Calculated properties

AM05 gives ordered Sn0.25Si0.75(100) (space group #12) (6.6 Å layer with hydrogen surface passivation) an E_vac − E_CBM of 3.45 eV. DFT (PBEsol) predicts that ordered W0.2Mo0.8(010) (space group #69) (8.9 Å thin film) has an electron work function of 4.75 eV.